DFT results

C<sub>14</sub>H<sub>10</sub>N<sub>6</sub>S<sub>4</sub>Zn in P2<sub>1</sub>2<sub>1</sub>2, No. 18; r²SCAN+rVV10; V/N: 12.5 Å³/atom
Rh<sub>3</sub>NiK<sub>2</sub>F<sub>12</sub> in R-3m, No. 166; r²SCAN+U; V/N: 15.7 Å³/atom
C<sub>14</sub>H<sub>11</sub>N<sub>3</sub>O<sub>2</sub>S in P-1, No. 2; r²SCAN+rVV10; V/N: 10.1 Å³/atom
Zn<sub>8</sub>Cu<sub>4</sub>Hf in I4/mmm, No. 139; DFT (r2SCAN); V/N: 13.6 Å³/atom
MnCuLaSe<sub>3</sub> in P2<sub>1</sub>/m, No. 11; DFT (r2SCAN); V/N: 22.8 Å³/atom
CuCo<sub>3</sub>LaC in P6/mmm, No. 191; DFT (r2SCAN); V/N: 12.6 Å³/atom
La3Ni2Cu2Ge2Si2 in Immm; DFT (r2SCAN); V/N: 19.4 Å³/atom
AlGaIr<sub>2</sub> in P4/mmm, No. 123; DFT (r2SCAN); V/N: 13.6 Å³/atom
GaRh<sub>4</sub>Mn<sub>3</sub> in I4/mmm, No. 139; DFT (r2SCAN); V/N: 13.8 Å³/atom
ZnMnSnO4 in P4122; r²SCAN+U; V/N: 12.1 Å³/atom
Nd2ONCl in P3m1; DFT (r2SCAN); V/N: 19.9 Å³/atom
RhYH<sub>3</sub> in Cmcm, No. 63; DFT (r2SCAN); V/N: 10.0 Å³/atom
InV<sub>6</sub>Si in Pm-3, No. 200; DFT (r2SCAN); V/N: 14.1 Å³/atom
Mg3CuIn in C2/m; DFT (r2SCAN); V/N: 20.3 Å³/atom
Al<sub>5</sub>AuTi<sub>6</sub> in P2/m, No. 10; DFT (r2SCAN); V/N: 16.2 Å³/atom
Ti<sub>2</sub>PdAgF<sub>11</sub> in C2/m, No. 12; DFT (r2SCAN); V/N: 13.8 Å³/atom